Simulation summary

amorphous 1:3:2 indium-gallium-zinc oxide, O atom (bonded to 1 In and 2 Ga; 2.64 Å from the defect) at an O vacancy holding one H (charge -1; as H on metal; the missing O was bonded to 2 In, 1 Ga and 1 Zn; nearest metals Ga at 2.1 Å, In at 2.2 Å, Zn at 2.2 Å, In at 2.4 Å and Zn at 3.2 Å) / LAK on r2SCAN geometries (remark: such values missed their lab check; a learned potential made the glass; it may ionize in a larger cell; metals trap two of the electrons, and in HSE06 such forms are almost never as stable as charge +1) / ¹⁷O quadrupole coupling constant (C_Q): 5.69 MHz
amorphous In-Ga oxide (In:Ga = 3:1), O atom (bonded to 3 In and 1 Ga; 2.57 Å from the defect) at an O vacancy (charge +2; the missing O was bonded to 2 In and 2 Ga; nearest metals Ga at 2.0 Å, Ga at 2.1 Å, In at 2.6 Å, In at 2.7 Å and In at 3.6 Å) / HSE06 on r2SCAN geometries (remark: such values missed their lab check; a learned potential made the glass) / ¹⁷O quadrupole coupling constant (C_Q): -2.57 MHz
a-In-Zn-O (cation ratio In:Zn = 1:1), O atom (bonded to 4 In at 2.09 to 2.33 Å), non-defective cell, melt-quench realization 7 / r2SCAN with semicore states (remark: such values missed their lab check; a learned potential made the glass) / ¹⁷O quadrupole coupling constant (C_Q): -1.59 MHz
a-Ga-Zn-O (cation ratio Ga:Zn = 1:1), O atom (bonded to 1 Ga and 2 Zn; 3.46 Å from the defect) at an O vacancy holding one H (charge +1; as H on metal; the missing O was bonded to 2 Ga and 2 Zn; nearest metals Ga at 1.8 Å, Ga at 2.1 Å, Zn at 2.4 Å, Zn at 2.4 Å and Zn at 3.5 Å) / r²SCAN (remark: such values missed their lab check; a learned potential made the glass) / ¹⁷O quadrupole coupling constant (C_Q): 5.13 MHz / EFG asymmetry parameter η: 0.42
amorphous In-Ga-Zn oxide (In:Ga:Zn = 2:1:3), O atom (neighbours Zn at 2.00 Å (which has 4 O), In at 2.07 Å (4 O), Zn at 2.13 Å (4 O), In at 2.20 Å (4 O); 3.01 Å from the defect) at an O vacancy holding two H (charge 0; as two H on metals; the missing O was bonded to 4 In; nearest metals In at 2.2 Å, In at 2.3 Å, In at 2.4 Å, In at 2.8 Å and Zn at 3.0 Å) / HSE06 on r2SCAN geometries (remark: such values missed their lab check; a learned potential made the glass) / ¹⁷O quadrupole coupling constant (C_Q): -3.59 MHz / EFG asymmetry parameter η: 0.40
a-In-Zn-O (cation ratio In:Zn = 2:1), O atom (bonded to 4 In and 1 Zn at 2.08 to 2.42 Å), non-defective cell, melt-quench realization 5 / LAK on r2SCAN geometries (remark: such values missed their lab check; a learned potential made the glass) / ¹⁷O quadrupole coupling constant (C_Q): 2.40 MHz
a-In-Ga-O (cation ratio In:Ga = 1:2), O atom (bonded to 3 Ga; 2.62 Å from the defect) at interstitial H (charge -1; as a hydroxyl; nearest metals Ga at 2.4 Å, Ga at 2.6 Å, In at 2.6 Å, Ga at 2.7 Å and In at 3.0 Å) / HSE06 on r2SCAN geometries (remark: such values missed their lab check; a learned potential made the glass; metals trap two of the electrons, and in HSE06 such forms are almost never as stable as charge +1) / ¹⁷O quadrupole coupling constant (C_Q): 6.66 MHz
a-Ga-Zn-O (cation ratio Ga:Zn = 1:2), O atom (bonded to 4 Zn; 2.83 Å from the defect) at an O vacancy holding one H (charge -1; as H on metal; the missing O was bonded to 1 Ga and 3 Zn; nearest metals Zn at 1.8 Å, Zn at 1.9 Å, Ga at 2.3 Å, Zn at 2.4 Å and Zn at 3.3 Å) / LAK on r2SCAN geometries (remark: such values missed their lab check; a learned potential made the glass; metals trap two of the electrons, and in HSE06 such forms are almost never as stable as charge +1; includes a lasting rearrangement of the glass) / ¹⁷O quadrupole coupling constant (C_Q): -1.49 MHz
amorphous 1:4:1 indium-gallium-zinc oxide, O atom (bonded to 2 Ga and 1 Zn; 3.18 Å from the defect) at an O vacancy (charge +2; the missing O was bonded to 2 Ga and 1 Zn; nearest metals Ga at 2.0 Å, Ga at 2.3 Å, Ga at 2.6 Å, Zn at 2.7 Å and In at 3.4 Å) / r²SCAN (remark: such values missed their lab check; a learned potential made the glass; includes a lasting rearrangement of the glass) / ¹⁷O quadrupole coupling constant (C_Q): 6.13 MHz / EFG asymmetry parameter η: 0.62
a-Ga-Zn-O (cation ratio Ga:Zn = 2:1), O atom (bonded to 1 Ga and 2 Zn; 3.23 Å from the defect) at an O vacancy holding one H (charge +1; as H on metal; the missing O was bonded to 3 Ga; nearest metals Ga at 1.8 Å, Ga at 1.9 Å, Ga at 2.9 Å, Ga at 3.5 Å and Zn at 3.5 Å) / r²SCAN (remark: such values missed their lab check; a learned potential made the glass) / ¹⁷O quadrupole coupling constant (C_Q): 5.15 MHz / EFG asymmetry parameter η: 0.64
amorphous In-Ga-Zn oxide (In:Ga:Zn = 2:1:2), O atom (bonded to 1 Ga and 2 Zn at 1.91 to 1.97 Å), defect-free, quenched sample 6 / r2SCAN with semicore states (remark: such values missed their lab check; a learned potential made the glass) / ¹⁷O quadrupole coupling constant (C_Q): -1.90 MHz
a-In-Ga-O (cation ratio In:Ga = 1:1), O atom (bonded to 1 In and 2 Ga; 3.36 Å from the defect) at interstitial H (charge +1; as a hydroxyl; nearest metals Ga at 2.5 Å, In at 2.6 Å, In at 2.9 Å, Ga at 3.1 Å and Ga at 3.2 Å) / HSE06 on r2SCAN geometries (remark: such values missed their lab check; a learned potential made the glass) / ¹⁷O quadrupole coupling constant (C_Q): 4.60 MHz
amorphous Ga-Zn oxide (Ga:Zn = 5:1), O atom (bonded to 3 Ga; 3.12 Å from the defect) at an O vacancy (charge 0; the missing O was bonded to 3 Ga and 1 Zn; nearest metals Ga at 1.4 Å, Ga at 1.8 Å, Zn at 2.6 Å, Ga at 2.8 Å and Ga at 3.5 Å) / r²SCAN (remark: such values missed their lab check; a learned potential made the glass; includes a lasting rearrangement of the glass) / ¹⁷O quadrupole coupling constant (C_Q): 4.86 MHz / EFG asymmetry parameter η: 0.35
a-In-Zn-O (cation ratio In:Zn = 1:5), O atom (bonded to 5 Zn at 1.97 to 2.46 Å), non-defective cell, melt-quench realization 4 / r2SCAN with semicore states (remark: such values missed their lab check; a learned potential made the glass) / ¹⁷O quadrupole coupling constant (C_Q): 1.81 MHz
amorphous In-Ga-Zn oxide (In:Ga:Zn = 10:1:1), O atom (bonded to 3 In and 1 Zn; 3.23 Å from the defect) at an O vacancy holding one H (charge -1; as H on metal; the missing O was bonded to 4 In; nearest metals In at 2.0 Å, In at 2.5 Å, In at 2.5 Å, Ga at 2.7 Å and In at 3.2 Å) / LAK on r2SCAN geometries (remark: such values missed their lab check; a learned potential made the glass; it may ionize in a larger cell; metals trap two of the electrons, and in HSE06 such forms are almost never as stable as charge +1; includes a lasting rearrangement of the glass) / ¹⁷O quadrupole coupling constant (C_Q): 2.82 MHz
non-crystalline InGaZnO$_4$ formed by cooling at 270 kelvin per picosecond, O atom (bonded to 1 In and 2 Ga; 3.37 Å from the defect) at interstitial H (charge +1; as a hydroxyl; nearest metals Zn at 2.3 Å, Zn at 2.6 Å, In at 2.7 Å, Ga at 2.7 Å and Zn at 2.7 Å) / LAK on r2SCAN geometries (remark: such values missed their lab check; a learned potential made the glass) / ¹⁷O quadrupole coupling constant (C_Q): 3.72 MHz
a-In-Zn-O (cation ratio In:Zn = 1:3), O atom (bonded to 2 In and 2 Zn at 1.89 to 2.19 Å), non-defective cell, melt-quench realization 6 / LAK on r2SCAN geometries (remark: such values missed their lab check; a learned potential made the glass) / ¹⁷O quadrupole coupling constant (C_Q): 0.64 MHz
a-In-Zn-O (cation ratio In:Zn = 1:2), O atom (bonded to 1 In and 4 Zn; 1.98 Å from the defect) at interstitial H (charge +1; as a hydroxyl; nearest metals Zn at 2.4 Å, Zn at 2.5 Å, Zn at 2.5 Å, In at 2.6 Å and Zn at 2.6 Å) / HSE06 on r2SCAN geometries (remark: such values missed their lab check; a learned potential made the glass; the sign means little, as η is near 1) / ¹⁷O quadrupole coupling constant (C_Q): 1.34 MHz
amorphous 4:2:3 indium-gallium-zinc oxide, O atom (bonded to 1 In and 3 Zn; 2.96 Å from the defect) at an O vacancy holding two H (charge 0; as two H on metals; the missing O was bonded to 1 In, 1 Ga and 2 Zn; nearest metals Ga at 1.6 Å, Zn at 1.9 Å, In at 2.5 Å, Zn at 2.7 Å and Zn at 3.4 Å) / r²SCAN (remark: such values missed their lab check; a learned potential made the glass) / ¹⁷O quadrupole coupling constant (C_Q): 1.78 MHz / EFG asymmetry parameter η: 0.89
a-In-Ga-O (cation ratio In:Ga = 1:5), O atom (neighbours Ga at 1.86 Å (which has 4 O), Ga at 1.89 Å (3 O), In at 2.13 Å (6 O); 2.42 Å from the defect) at an O vacancy holding one H (charge -1; as H on metal; the missing O was bonded to 1 In and 2 Ga; nearest metals Ga at 1.4 Å, Ga at 1.6 Å, In at 2.4 Å, Ga at 2.9 Å and Ga at 3.4 Å) / r²SCAN (remark: such values missed their lab check; a learned potential made the glass; metals trap two of the electrons, and in HSE06 such forms are almost never as stable as charge +1) / ¹⁷O quadrupole coupling constant (C_Q): -5.29 MHz / EFG asymmetry parameter η: 0.67
amorphous 2:1:1 indium-gallium-zinc oxide, O atom (bonded to 4 In; 3.50 Å from the defect) at an O vacancy (charge 0; the missing O was bonded to 1 In and 2 Ga; nearest metals Ga at 1.1 Å, Ga at 1.7 Å, In at 2.6 Å, In at 3.0 Å and Zn at 3.3 Å) / HSE06 on r2SCAN geometries (remark: such values missed their lab check; a learned potential made the glass; the sign means little, as η is near 1) / ¹⁷O quadrupole coupling constant (C_Q): 2.13 MHz
amorphous form of Ga$_2$O$_3$, O atom (bonded to 3 Ga at 1.85 to 2.00 Å) (the lower in coupling of 2 such), non-defective cell, melt-quench realization 5 / LAK on r2SCAN geometries (remark: such values missed their lab check; a learned potential made the glass) / ¹⁷O quadrupole coupling constant (C_Q): 4.72 MHz
amorphous form of In$_2$O$_3$, O atom (bonded to 3 In; 1.88 Å from the defect) at interstitial H (charge -1; as a hydroxyl; nearest metals In at 2.5 Å, In at 2.6 Å, In at 2.8 Å, In at 2.9 Å and In at 3.0 Å) / LAK on r2SCAN geometries (remark: such values missed their lab check; a learned potential made the glass; it may ionize in a larger cell; metals trap two of the electrons, and in HSE06 such forms are almost never as stable as charge +1; includes a lasting rearrangement of the glass; the sign means little, as η is near 1) / ¹⁷O quadrupole coupling constant (C_Q): 2.18 MHz
amorphous 3:1:1 indium-gallium-zinc oxide, O atom (bonded to 3 In and 1 Zn; 2.37 Å from the defect) at an O vacancy with one H 3.4 Å away (charge -1; as H on metal; the missing O was bonded to 2 In, 1 Ga and 1 Zn; the metals nearest to the vacant site are In at 1.9 Å, In at 1.9 Å, In at 2.5 Å, Zn at 2.5 Å and Ga at 3.3 Å) / r²SCAN (remark: such values missed their lab check; a learned potential made the glass; metals trap two of the electrons, and in HSE06 such forms are almost never as stable as charge +1) / ¹⁷O quadrupole coupling constant (C_Q): 2.45 MHz / EFG asymmetry parameter η: 0.21